DFT results

- Ge diffusion along the Σ7 (21-30)[0001] symmetric tilt grain boundary in hcp Ru: RPBE (remark: the same calculation in r2SCAN missed its lab check) substitutional Ge energy relative to the most stable Ge site there 0.00 eV, relative energy of the substitutional Ge–vacancy pair on Ru sites, referenced to the most stable Ge state there 0.79 eV, interstitial or interstitialcy Ge defect energy, with the most stable Ge state there as zero 1.23 eV